{"compound": "thermal ALD process for CoSi2 with CoCl2 as the first precursor and SiH3Cl as the second reactant on Co- and Si-co-terminated CoSi2(110)", "system": "doses: 10 Pa for 2 s then 100 Pa for 10 s, with 5 s purges", "method": "a mean-field microkinetic model on optB88-vdW//rev-vdW-DF2 (worse than guessing on published processes)", "remark": "this model missed its lab check; growth may be false or begin too cold, as the functionals may put it too far downhill; growth from the precursor alone may be false; some by-products' volatility is assumed; saturation is unsure, as dense layers rebuild the surface; unlimited, CVD-like growth from an endless supply of gas; the amount may depend on the film's assumed reach", "net Co growth per cycle (300 °C) [atoms/nm²]": 47, "net Si growth per cycle (300 °C) [atoms/nm²]": 94, "net Co growth per cycle (400 °C) [atoms/nm²]": 47, "net Si growth per cycle (400 °C) [atoms/nm²]": 93}